Simulation summary

Q: What does r2SCAN give for Ni at the Σ13 (510)[001] symmetric tilt grain boundary in fcc Cu (most stable site, one solute atom per 0.98 nm²)?
A: The shortest Ni-Cu distance from the solute is 2.43 Å, the Bader charge of the Ni solute is -0.07 e and the Voronoi volume of the Ni solute is 11.2 Å³.